Computed values

Crystal  Symmetry  System  Theory  Remark  Result
monoclinic ordered Sn0.1875Ge0.1875Si0.625  Cm  neutral Sn self-interstitial (Sn_i), 32-atom cell, μ_i = μ_i(pure element)  GGA-PBEsol  -  E_f 2.30 eV
orthorhombic Zr4Co  Ibam  (010) surface, film 12.6 angstroms in thickness  LDA  doubtful: it includes the strain energy of another functional's geometry  E_surf 1.60 J m⁻²
monoclinic PbCO2Cl  C2/m  P on the C site (P_C), sublattice concentration 1/8  HSE  doubtful: the cell's symmetry or starting geometry may have kept it from a lower structure  substitution energy E_sub 0.56 eV
PbAl2ZrO6  P-3m1  (10-10) surface, 6.0 Å film  HSEsol  -  ionization potential (IP) 5.96 eV
B19′ NiTi  -  (001) surface, film 9.3 angstroms in thickness  WC  -  near-Fermi-level density of states (DOS, window half-width ≈ 0.2 eV) 0.792 states/eV per atom
tetragonal Co4Ni  I4/m  (110) surface, film 11.6 angstroms in thickness  r²SCAN  -  near-Fermi-level density of states (DOS, window half-width ≈ 0.2 eV) 0.809 states/eV per atom; spin polarisation near the Fermi level -71.46 %; largest single-site spin moment (m_max) 2.114 μ_B
YZn4Ga2  Cmmm  (110) surface, 11.6 Å film  MGGAC  -  near-Fermi-level density of states (DOS, window half-width ≈ 0.2 eV) 0.329 states/eV per atom
Sc2BiSbTe6  -  two-dimensional crystal  LAK  doubtful  EA 4.69 eV
cubic Cs3SO4F  P-43m  neutral vacant O site (Va_O), supercell size: 36 atoms  HSE  -  calculated largest E_g near the Fermi energy 4.880 eV; calculated gap between the highest occupied and lowest unoccupied levels 4.880 eV
rhombohedral ordered Sc0.4In0.6N  R3m  (11-20) surface, film 5.2 angstroms in thickness  HSE  -  E_surf 1.59 J m⁻²
monoclinic Co3NiSe4S4  C2/m  -  PET-OMat-S (machine-learned potential)  doubtful: it includes the strain energy of another functional's geometry  formation energy -0.29 eV per atom
trigonal ZrTi4NbN6  P3m1  neutral vacant N site (Va_N) (site 4 of 6), 48-atom cell, μ_i = μ_i(pure element)  r²SCAN  doubtful: the cells may differ in a second way, such as a distortion that only some of them made, so their differences needn't come from the stated change  E_f 2.92 eV